Simulation summary

When the reaction Ca-O + H2 → Ca-H + H-O of one molecule with one Ca-O bond in CaMgSi2O6 (amorphous) (one scissile bond of 2.31 Å picked for a low-energy TS, attacked Ca centre bearing 6 O, departing O bearing 1 Si and 2 Ca at 108° and 132° to the scissile bond) is calculated with PBE0-D3(BJ) on r2SCAN+rVV10 geometries (remark: barely checked against measurements; a learned potential made the glass; other bonds change too; probably about 0.2 eV too low, to judge by coupled cluster on molecules; the search is unsure in glasses with a metal; the attacked bond doesn't fully break), the transition state energy ETS (referenced to the free gas and pristine glass) is 0.77 eV and the activation energy relative to the molecule's lowest-energy state next to the bond is 0.83 eV.
When the reaction Se-Se + HCl → Se-Cl + H-Se of one molecule with one Se-Se bond in amorphous GeSe2 (at one 2.4 Å bond picked for a low transition state, with the attacked Se bonded to 1 Ge and 1 Se, and the leaving Se to 1 Ge and 1 Se at an angle of 94° to the bond) is calculated with r2SCAN+rVV10 (remark: barely checked against measurements; a learned potential made the glass; probably about 0.2 eV too low, to judge by coupled cluster on molecules; the highest of 2 saddles), the transition state energy ETS (referenced to the free gas and pristine glass) is 1.33 eV and the activation energy relative to the molecule's lowest-energy state next to the bond is 1.20 eV.
When the reaction P=O + H2 → P(H)-OH of one molecule with one P=O bond in BPSG oxide with atomic ratios B/Si = 3/14 and P/Si = 2/14 (simulation cell Si28B6P4O75) (reactive P=O bond of 1.45 Å, one chosen for a low product, attacked P bound to 4 O, double-bond O bound to 1 P) is calculated with PBE0-D3(BJ) on r2SCAN+rVV10 geometries (remark: barely checked against measurements; the glass is a bond-switching model; other bonds change too; probably about 0.2 eV too low, to judge by coupled cluster on molecules), the transition state energy ETS (referenced to the free gas and pristine glass) is 2.04 eV and the activation energy relative to the molecule's lowest-energy state next to the bond is 1.71 eV.
When the reaction Na-O + H2 → Na-H + H-O of one molecule with one Na-O bond in Na2Si2O5 (amorphous) (at one 2.34 Å bond picked for a low transition state and for a low product, with the attacked Na bonded to 4 O, and the leaving O to 1 Si and 3 Na at angles of 101°, 104° and 135° to the bond) is calculated with r2SCAN on r2SCAN+rVV10 geometries (remark: barely checked against measurements; a learned potential made the glass; other bonds change too; probably about 0.2 eV too low, to judge by coupled cluster on molecules; the search is unsure in glasses with a metal; the attacked bond doesn't fully break), the transition state energy ETS (referenced to the free gas and pristine glass) is 1.02 eV and the activation energy relative to the molecule's lowest-energy state next to the bond is 1.07 eV.
When the reaction Si-O + H2 → Si-H + H-O of one molecule with one Si-O bond in densified amorphous SiO2 (at one 1.61 Å bond picked as typical, with the attacked Si bonded to 4 O, and the leaving O to 2 Si at an angle of 142° to the bond) is calculated with r2SCAN on r2SCAN+rVV10 geometries (remark: barely checked against measurements; the glass is a bond-switching model; probably about 0.2 eV too low, to judge by coupled cluster on molecules), the transition state energy ETS (referenced to the free gas and pristine glass) is 2.90 eV and the activation energy relative to the molecule's lowest-energy state next to the bond is 2.75 eV.
When the reaction Ti-O + NH3 → Ti-NH2 + H-O of one molecule with one Ti-O bond in amorphous TiSi2O6 (at one 1.82 Å bond picked for a low transition state, with the attacked Ti bonded to 6 O, and the leaving O to 1 Si and 1 Ti at an angle of 140° to the bond) is calculated with rev-vdW-DF2 on r2SCAN+rVV10 geometries (remark: barely checked against measurements; a learned potential made the glass; other bonds change too; probably about 0.2 eV too low, to judge by coupled cluster on molecules; the search is unsure in glasses with a metal; the attacked bond doesn't fully break), the transition state energy ETS (referenced to the free gas and pristine glass) is 0.38 eV.
When the reaction O-H* + Si2Cl6 → O-Si(SiCl3)Cl2* + HCl (first ligand exchange; SiCl3 = trichlorosilyl) on amorphous InGaZnO4 with 6.9 OH per nm² (1.16 nm² cell) is calculated with ωB97M-V//r2SCAN+rVV10 (remark: r2SCAN+rVV10 missed its lab check on barriers; a barrierless path may exist; a higher saddle may lie on the way; a lower path may exist; one patch of a glass that a learned potential made), the transition-state energy relative to the separated reactants is -0.62 eV and the activation energy of the reverse reaction starting from the adsorbed products is 0.73 eV.
When the reaction Si-H + HBr → Si-Br + H2 of one molecule with one Si-H bond in a-SiC:H (42 at.% H, Si40C44H60) (a single 1.49 Å bond taken as typical, Si under attack has 2 Si–H and 2 Si–C bonds, leaving H is bonded to 1 Si) is calculated with rev-vdW-DF2 on r2SCAN+rVV10 geometries (remark: barely checked against measurements; the glass is a bond-switching model; probably about 0.2 eV too low, to judge by coupled cluster on molecules), the transition state energy ETS (referenced to the free gas and pristine glass) is 1.42 eV and the activation energy relative to the molecule's lowest-energy state next to the bond is 0.99 eV.
We ran r2SCAN+rVV10 on the reaction Si-H + HCl → Si-Cl + H2 of one molecule with one Si-H bond in silicon-rich hydrogenated amorphous silicon nitride (SiN:H) with 13% H (modelled as Si52N56H16) (lowest found in a search over such bonds) (remark: barely checked against measurements; the glass is a bond-switching model; probably about 0.2 eV too low, to judge by coupled cluster on molecules; the molecule may have easier ways to react) and found that its transition state energy ETS (referenced to the free gas and pristine glass) is 0.17 eV.
When the reaction Si-Si + HCl → Si-Cl + H-Si of one molecule with one Si-Si bond in a-SiO_x with x = 1.5 (simulation cell: Si44O66) (averaged over 3 representative bonds) is calculated with rev-vdW-DF2 on r2SCAN+rVV10 geometries (remark: barely checked against measurements; the glass is a bond-switching model; probably about 0.2 eV too low, to judge by coupled cluster on molecules; many such bonds gave no path), the transition state energy ETS (referenced to the free gas and pristine glass) is 1.69 eV and the activation energy relative to the molecule's lowest-energy state next to the bond is 1.54 eV.
When the reaction Si-O + HCl → Si-Cl + H-O of one molecule with one Si-O bond in Al2SiO5 (amorphous) (at a typical Si–O–Si linkage of 144°, breaking bond 1.61 Å, target Si bonded to 4 O, leaving O to 2 Si) is calculated with r2SCAN+rVV10 (remark: barely checked against measurements; a learned potential made the glass; other bonds change too; probably about 0.2 eV too low, to judge by coupled cluster on molecules; the search is unsure in glasses with a metal; includes a lasting rearrangement of the glass), the transition state energy ETS (referenced to the free gas and pristine glass) is 2.39 eV.
We ran rev-vdW-DF2 on r2SCAN+rVV10 geometries on the reaction Al-O + H2 → Al-H + H-O of one molecule with one Al-O bond in amorphous Zr2Al2O7 (at one 1.81 Å bond picked for a low product, with the attacked Al bonded to 5 O, and the leaving O to 2 Al and 1 Zr at angles of 104° and 136° to the bond) (remark: barely checked against measurements; a learned potential made the glass; probably about 0.2 eV too low, to judge by coupled cluster on molecules; the search is unsure in glasses with a metal; the attacked bond doesn't fully break) and found that its transition state energy ETS (referenced to the free gas and pristine glass) is 1.86 eV and its activation energy relative to the molecule's lowest-energy state next to the bond is 0.85 eV.